Calculated properties

formula	case	functional	remark	result
amorphous indium gallium oxide with an atomic In:Ga ratio of 2:1	O atom (bonded to 1 In and 3 Ga; 3.90 Å from the defect) at an O vacancy (charge 0; the missing O was bonded to 3 In and 1 Ga; nearest metals In at 1.7 Å, In at 2.0 Å, Ga at 2.2 Å, In at 2.7 Å and Ga at 3.3 Å)	HSE06 on r2SCAN geometries	such values missed their lab check; a learned potential made the glass; includes a lasting rearrangement of the glass	oxygen-17 quadrupolar coupling C_Q -2.45 MHz
amorphous indium gallium oxide with an atomic In:Ga ratio of 3:1	O atom (bonded to 4 In; 2.67 Å from the defect) at interstitial H (charge -1; as H on metal; nearest metals In at 1.9 Å, In at 2.0 Å, Ga at 2.8 Å, Ga at 3.2 Å and In at 3.4 Å)	HSE06 on r2SCAN geometries	such values missed their lab check; a learned potential made the glass; usually not the lowest form at this charge	oxygen-17 quadrupolar coupling C_Q 2.58 MHz
2H-tungsten(IV) selenide	vanadium at the W position, atoms exchanged with reservoirs of the pure elements	r2SCAN+rVV10 with HSE06 band edges	not checked against measurements	E_form (EF at midgap) -0.83 eV; ground-state defect charge for EF − EV = Eg/2 -1 e
NH₃* + F* → NH₂* + HF* on Mo(321) predosed to 7.2 F per nm²	in-plane cell area 1.11 nm²	RPBE//rev-vdW-DF2	-	barrier height from the separately adsorbed reactants 1.40 eV; change in transition-state energy from the clean surface, with both energies relative to the gas 0.93 eV